Fe₂Ca₃Si₃O₁₂ garnet by r2SCAN+U+rVV10 → D_calc 3.87 g/cm^3, E_hull (compound itself excluded from the hull) -32 meV per atom; vs measured: density = 3.85 g/cm³ (garnet, demantoid gem)
orthorhombic niobium lead telluride (Nb₅Pb₂Te₂) (space group #65) by r2SCAN+rVV10 → D_calc 9.38 g/cm^3, E_hull (compound itself excluded from the hull) 108 meV per atom, cohesive energy (E_coh) 5.14 eV per atom, DOS(E_F) 0.58 per eV per atom
monoclinic hafnium molybdenum oxide (HfMo₂O₆) (space group #14) by r2SCAN+U → D_calc 7.19 g/cm^3, E_hull (compound itself excluded from the hull) 53 meV per atom
orthorhombic InLiSeS (space group #26) by r2SCAN → D_calc 3.92 g/cm^3, E_hull (compound itself excluded from the hull) 0 meV per atom, cohesive energy (E_coh) 3.46 eV per atom
ScMgIr2 (space group Fm-3m) by r2SCAN → D_calc 12.03 g/cm^3, E_hull (compound itself excluded from the hull) 10 meV per atom, cohesive energy (E_coh) 5.76 eV per atom, DOS(E_F) 0.40 per eV per atom
monoclinic intermetallic Ta₁₇Zn₅ (space group #10) by PBEsol → D_calc 15.19 g/cm^3, E_hull (compound itself excluded from the hull) 74 meV per atom, DOS(E_F) 0.97 per eV per atom
monoclinic rubidium indium rhenium oxide (Rb₂In₃Re₅O₂₀) (space group #5) by r2SCAN → D_calc 5.39 g/cm^3, E_hull (compound itself excluded from the hull) 116 meV per atom, cohesive energy (E_coh) 5.21 eV per atom
trigonal iridium oxide (IrO₂) (space group #164) by r2SCAN → D_calc 10.25 g/cm^3, E_hull (compound itself excluded from the hull) 304 meV per atom, cohesive energy (E_coh) 4.91 eV per atom, DOS(E_F) 0.74 per eV per atom; vs measured: IrO2 (tetragonal, P42/mnm): density = 11.7 g/cm³ (298 K), cohesive energy = 4.6736 eV per atom (0 K)
trigonal barium oxide (Ba₂O) (space group #164) by r2SCAN → D_calc 4.91 g/cm^3, E_hull (compound itself excluded from the hull) 171 meV per atom, cohesive energy (E_coh) 3.99 eV per atom, DOS(E_F) 0.94 per eV per atom
cubic intermetallic MgAuGa (space group #216) by r2SCAN → D_calc 8.13 g/cm^3, cohesive energy (E_coh) 3.08 eV per atom, DOS(E_F) 0.373 per eV per atom
trigonal V₂CSe₂ (space group #164) by r2SCAN → D_calc 5.83 g/cm^3, E_hull (compound itself excluded from the hull) 118 meV per atom, cohesive energy (E_coh) 5.14 eV per atom, DOS(E_F) 0.20 per eV per atom
monoclinic AlLiNaCsO₃ (space group #9) by r2SCAN → D_calc 3.74 g/cm^3, E_hull (compound itself excluded from the hull) 52 meV per atom, cohesive energy (E_coh) 4.48 eV per atom
rhombohedral SiNH (space group #160) by r2SCAN+rVV10 → D_calc 2.15 g/cm^3, E_hull (compound itself excluded from the hull) 130 meV per atom, cohesive energy (E_coh) 4.64 eV per atom
monoclinic Ti₂BC (space group #12) by r2SCAN → D_calc 4.58 g/cm^3, E_hull (compound itself excluded from the hull) 30 meV per atom, cohesive energy (E_coh) 6.73 eV per atom, DOS(E_F) 0.28 per eV per atom
monoclinic Th₅LaCs₂O₁₁N (space group #6) by HSE06 → D_calc 8.36 g/cm^3
B2TeO6 (space group P-3) by r2SCAN → D_calc 4.12 g/cm^3, cohesive energy (E_coh) 5.32 eV per atom
orthorhombic intermetallic Cu₆Au₃Be₂Zn₄ (space group #71) by r2SCAN → D_calc 10.83 g/cm^3, E_hull (compound itself excluded from the hull) 38 meV per atom, cohesive energy (E_coh) 3.24 eV per atom, DOS(E_F) 0.22 per eV per atom
tetragonal intermetallic Co₂PdPt (space group #123) by r2SCAN → D_calc 13.04 g/cm^3, E_hull (compound itself excluded from the hull) 42 meV per atom, cohesive energy (E_coh) 4.84 eV per atom, DOS(E_F) 0.68 per eV per atom
cubic Lu₂O₃ by r2SCAN → D_calc 9.51 g/cm^3, E_hull (compound itself excluded from the hull) -601 meV per atom, cohesive energy (E_coh) 7.30 eV per atom; vs measured: density = 9.423 g/cm³ (cubic, theoretical density)
monoclinic cobalt nickel silicide (CoNi₃Si₄) (space group #11) by r2SCAN → D_calc 6.11 g/cm^3, E_hull (compound itself excluded from the hull) 9 meV per atom, cohesive energy (E_coh) 5.14 eV per atom, DOS(E_F) 0.26 per eV per atom
monoclinic TiGe₂F₈ (space group #14) by r2SCAN+rVV10 → D_calc 3.90 g/cm^3, E_hull (compound itself excluded from the hull) 2 meV per atom, cohesive energy (E_coh) 4.70 eV per atom
MgHg2Cd8TcS12 (space group P1) by r2SCAN+rVV10 → D_calc 5.04 g/cm^3, E_hull (compound itself excluded from the hull) 131 meV per atom, cohesive energy (E_coh) 3.04 eV per atom
tetragonal intermetallic Sm₅Pt₂Pb (space group #140) by r2SCAN → D_calc 10.19 g/cm^3, E_hull (compound itself excluded from the hull) 8 meV per atom, DOS(E_F) 0.83 per eV per atom
Hf4MoTe4 (space group I4/m) by r2SCAN → D_calc 10.32 g/cm^3, E_hull (compound itself excluded from the hull) 58 meV per atom, cohesive energy (E_coh) 5.14 eV per atom, DOS(E_F) 0.46 per eV per atom